- Al3Ni2Ru (No. 164): PBEsol density of states within about 0.4 eV of the Fermi level 0.512 states/eV per atom
- IrRu (No. 8), neutral Ir on the Ru site (Ir_Ru) (site 4 of 5), 30-site supercell: HSE06 density of states within about 0.4 eV of the Fermi level 0.758 states/eV per atom
- FeLa2Ge4 (No. 38): GAM density of states within about 0.4 eV of the Fermi level 0.653 states/eV per atom, spin polarisation near the Fermi level -22.13 %, largest spin moment on one atom 2.007 μB
- CuPd4 (No. 139): PBEsol density of states within about 0.4 eV of the Fermi level 1.479 states/eV per atom
- ordered Sc2S0.5Se2.5 (No. 12): HSE06 (remark: doubtful: the average over energy may be far from the value at the Fermi level itself, and can even change the other way) density of states within about 0.4 eV of the Fermi level 0.027 states/eV per atom
- RhIr3Sr2 (No. 166): LDA density of states within about 0.4 eV of the Fermi level 1.060 states/eV per atom
- Al2Ag3Au3 (No. 189), Cu substituting for Au (Cu_Au), 1/9 substitution: r2SCAN+SOC density of states within about 0.4 eV of the Fermi level 0.207 states/eV per atom
- SnIn2Au2Sb (No. 115), Ge substituting for Sb (Ge_Sb), 1/4 substitution: PBEsol density of states within about 0.4 eV of the Fermi level 0.414 states/eV per atom
- ZrHf3N (No. 221): AM05 density of states within about 0.4 eV of the Fermi level 0.812 states/eV per atom
- lautite (CuAsS) (Pnma), Br substituting for S, 1 in 8: LDA density of states within about 0.4 eV of the Fermi level 0.183 states/eV per atom
- Ga4InAu3Ca2 (No. 115), Tl substituting for In (Tl_In), 1/4 substitution: r²SCAN density of states within about 0.4 eV of the Fermi level 0.362 states/eV per atom
- Y6In5Ga (Cmmm): HSE06 density of states within about 0.4 eV of the Fermi level 0.442 states/eV per atom